DFT results

Within DD-RSH-CAM, a manganese-on-zirconium substitution in ordered Hf0.5Zr0.5O2 (space group P21, No. 4) (alloy with ordered site occupancies) is found to have a Mn–O nearest-neighbour bond length for charge +1 of 1.86 Å, an off-center distance of the Mn dopant, charge state +1 of 0.42 Å, a Mn–O nearest-neighbour bond length for charge 0 of 1.86 Å, an off-center distance of the Mn dopant, charge state 0 of 0.31 Å, a Mn–O nearest-neighbour bond length for charge -1 of 1.92 Å and an off-center distance of the Mn dopant, charge state -1 of 0.24 Å.
A manganese-on-lithium substitution in ferroelectric NbLiO3 (space group R3c, No. 161) was studied in DFT-HSE06 (remark: this charge state isn't settled), where its Mn–O nearest-neighbour bond length for charge +6 equals 1.85 Å, its off-center distance of the Mn dopant, charge state +6 equals 0.37 Å, its Mn–O nearest-neighbour bond length for charge +5 equals 1.85 Å, its off-center distance of the Mn dopant, charge state +5 equals 0.33 Å, its Mn–O nearest-neighbour bond length for charge +4 equals 1.85 Å and its off-center distance of the Mn dopant, charge state +4 equals 0.30 Å.
A manganese-on-tantalum substitution in ferroelectric TaLiO3 (space group R3c, No. 161) was studied in DD-RSH-CAM (remark: this charge state isn't settled), where its Mn–O nearest-neighbour bond length for charge -1 equals 1.85 Å, its off-center distance of the Mn dopant, charge state -1 equals 0.04 Å, its Mn–O nearest-neighbour bond length for charge -2 equals 1.91 Å, its off-center distance of the Mn dopant, charge state -2 equals 0.05 Å, its Mn–O nearest-neighbour bond length for charge -3 equals 2.08 Å and its off-center distance of the Mn dopant, charge state -3 equals 0.00 Å.
A manganese interstitial in α-SnO (space group P4/nmm, No. 129) was studied in r2SCAN+rVV10, where its Mn–O nearest-neighbour bond length for charge +1 equals 1.88 Å.